Crystal, Symmetry, System, Functional, Result
La4Fe3C5, C2/m, -, r2SCAN, theoretical Eg 0.00 eV
NaH3Se2O6, P21/c, -, r2SCAN with spin–orbit coupling, VB spin splitting 0.00 meV; k-linear spin-splitting coefficient of the valence band 0.00 eV Å; spin-splitting energy ΔE (CB) 0.00 meV; k-linear conduction-band spin-splitting coefficient 0.00 eV Å
Y2Pt4Ge3Sb, P-4m2, 121Sb Mössbauer spectrum, r2SCAN, isomeric shift of Sb referred to InSb 0.35 mm/s; quadrupolar coupling constant at the Sb nucleus 4.31 mm/s; electric field gradient (EFG) Vzz at antimony nuclei -9.82 ×10²¹ V/m²; Sb-site field-gradient asymmetry parameter 0.00
Li3Ce2PuS6, C2/m, -, r2SCAN, absolute value of the spin moment μS at the Ce site (SOC included) 0.99 Bohr magnetons; absolute value of the spin moment μS at the Pu site (SOC included) 4.52 Bohr magnetons; net spin moment with SOC 6.83 μB per formula unit
BaSn4, I4/mmm, -, r2SCAN, electric field gradient (EFG) Vzz at barium nuclei -5.96 ×10²¹ V/m²; Ba-site field-gradient asymmetry parameter 0.00; magnitude of the Ba quadrupole coupling constant 34.0 MHz; highest-frequency Ba NQR line 17.0 MHz
Eu2MgVO6, C2/m, -, r2SCAN, Eu 5d partial density of states at the Fermi level per eV per Eu atom 0.042; Eu 4f partial density of states at the Fermi level per eV per Eu atom 4.29; V 3d partial density of states at the Fermi level per eV per V atom 0.29; O 2p partial density of states at the Fermi level per eV per O atom 0.065
Ba2Pa(SH)S4, Cmc21, -, HSE06, theoretical Eg (direct) 2.49 eV; theoretical fundamental gap including spin–orbit effects 2.35 eV; theoretical minimum direct band gap with spin-orbit coupling 2.44 eV
Ca6PdO8, Fm-3m, -, HSE06, theoretical Eg (direct) 3.27 eV; theoretical fundamental gap including spin–orbit effects 3.22 eV